Computed values

formula & space group & functional & result \\
\hline
SnBi$_{2}$F$_{8}$ & C2/m & r2SCAN & calculated band gap 4.5 eV \\
Ba$_{8}$P$_{5}$At & I-4 & r²SCAN+rVV10 & volume 35 Å³ per atom \\
Al$_{2}$ZnV & P4/mmm & r2SCAN & bulk modulus 109 GPa \\
Sn$_{2}$Ga$_{2}$La$_{5}$ & Cmce & r2SCAN & formation energy -0.7 eV per atom \\
Ti$_{9}$Na$_{2}$O$_{19}$ & C2/m & r²SCAN shifted to the HSE06 gap & refractive index at long wavelengths 2.19; electronic permittivity 4.80; refractive index at 589 nm 2.27; birefringence at long wavelengths 0.061; birefringence at 589 nm 0.069; Abbe number 21 \\
ScAgAu3 & Cm & r2SCAN & plasma frequency 4.50 eV; rms Fermi velocity 6.74 ×10⁵ m/s; resistivity times mean free path 17.4 ×10⁻¹⁶ Ω m²; lowest plasma frequency 4.42 eV; highest plasma frequency 4.61 eV; resistivity times mean free path along best axis 16.7 ×10⁻¹⁶ Ω m² \\
ZnIr$_{4}$Ti$_{5}$ & P4/mmm & r2SCAN & interband ε2 (0.5 eV) 76; interband ε2 (0.75 eV) 47; interband ε2 (1 eV) 28; interband ε2 (1.25 eV) 22; interband ε2 (1.5 eV) 17; interband ε2 (2 eV) 16 \\
Ce2PaS6 & Immm & r2SCAN & electrons per atom (filled shells, Ce 5d) 1.9; electrons per atom (filled shells, Ce 4f) 1.1; band centre from the Fermi level (filled shells, Ce 4f) -0.93 eV; electrons per atom (filled shells, Pa 6d) 2.6; electrons per atom (filled shells, Pa 5f) 1.7; band centre from the Fermi level (filled shells, Pa 5f) -2.14 eV \\
V$_{7}$Ti & R-3m & r2SCAN & largest spin moment within a sphere 1.06 μB; best other order less best altermagnet -16 meV per magnetic atom \\
Rb$_{2}$Sb$_{2}$OF$_{10}$ & P2$_{1}$/c & r2SCAN & calculated band gap 5.0 eV \\
ZnCu$_{3}$Sc$_{4}$ & Pmmm & r2SCAN & elastic constant (C11) 136 GPa; elastic constant (C12) 70.6 GPa; elastic constant (C13) 70.8 GPa; elastic constant (C22) 162 GPa; elastic constant (C23) 43.2 GPa; elastic constant (C33) 162 GPa \\
InRh$_{6}$Mo & P4/mmm & r2SCAN & states at the Fermi level per eV per atom of its element (Mo 4d) 0.61; states at the Fermi level per eV per atom of its element (Rh 4d) 0.66; states at the Fermi level per eV per atom of its element (In 5s) 0.068; states at the Fermi level per eV per atom of its element (In 5p) 0.13 \\